At the r2SCAN+rVV10 level, TlAgSe (No. 198) shows a magnetic moment of 0.0 μB per atom. According to r2SCAN+rVV10, BaAgCuO4 (No. 38) has a formation energy of -1.2 eV per atom. At the r²SCAN level, RbAgF5 (No. 4) shows a density of 4.23 g/cm³, an energy above competing phases of 27 meV/atom and a cohesive energy of 2.80 eV/atom. According to r2SCAN+rVV10, Cs3As2Cl9 (No. 164) has a magnetic moment of 0.0 μB per atom. At the r2SCAN+U level, Ra2MnSiO6 (No. 164) shows a theoretical least direct gap of 2.91 eV. At the r²SCAN level, MnFe2SiN4 (I-42m) shows a theoretical least direct gap of 0.70 eV. At the r²SCAN level, KHSO4 (No. 4) shows a formation energy of -1.7 eV per atom. In experiments on KHSO4 (Pbca), the formation enthalpy is -1160.6 kJ/mol (298.15 K). At the r²SCAN level, CdReF6 (No. 83) shows a largest atomic moment of 1.43 μB, a magnetisation of 0.00 T and a lead of parallel spins over the best other order of -55.5 meV per magnetic atom. According to r²SCAN, TiV2C3 (No. 139) has a formation energy of -0.7 eV per atom. At the r²SCAN level, MgCd3B4O10 (No. 1) shows a density of 4.86 g/cm³ and a cohesive energy of 5.46 eV/atom. At the r²SCAN level, AuScO2 (No. 166) shows a formation energy of -2.4 eV per atom. According to r²SCAN, SrMn2AsF3 (I-4m2) has a density of 4.73 g/cm³ and a cohesive energy of 4.45 eV/atom. According to rev-vdW-DF2, Ti2NCl2 MXene has a formation energy of -1.9 eV per atom. At the r²SCAN level, ZrCu2Zn (No. 225) shows a density of 8.06 g/cm³, an energy above competing phases of -19 meV/atom, a cohesive energy of 3.99 eV/atom and a states at Fermi level of 0.31 per eV per atom. At the r²SCAN level, Ba2HfZrO6 (No. 225) shows a density of 7.22 g/cm³, an energy above competing phases of 0 meV/atom and a cohesive energy of 6.94 eV/atom. At the PBE level, Hf2VMo3 (No. 166) shows a density of 10.92 g/cm³, an energy above competing phases of -21 meV/atom, a cohesive energy of 6.36 eV/atom and a states at Fermi level of 0.61 per eV per atom. According to PBE, Sm5Ru2 (No. 15) has a volume of 28 Å³ per atom. According to r²SCAN, Cs4AgAu3 (P4/mmm) has a magnetic moment of 0.0 μB per atom. According to r²SCAN, Mg3TeO6 (No. 148) has a density of 4.47 g/cm³ and a cohesive energy of 4.78 eV/atom. Experiment gives Mg3TeO6 (R-3) a density of 4.45 g/cm³ (single crystal, X-ray density, X-ray diffraction). At the r2SCAN+U level, FePdCl4 (C2/c) (remark: the magnetic order is undecided) shows a magnetic moment of 0.0 μB per atom. According to r2SCAN+rVV10, Pd2HgSb2 (No. 59) has a volume of 21 Å³ per atom. At the r²SCAN level, SmMn4Al8 (No. 139) shows a formation energy of -0.4 eV per atom. According to r²SCAN, LaNiIr4 (No. 65) has a largest atomic moment of 0.22 μB, a magnetisation of 0.09 T, a size of the spin polarisation at Fermi level of 3 % and a lead of parallel spins over the best other order of 2.5 meV per magnetic atom. At the the RPA on formation and cohesion (on PBEsol's orbitals) level, NbNiB (No. 62) shows a formation energy by the RPA of -0.60 eV per atom.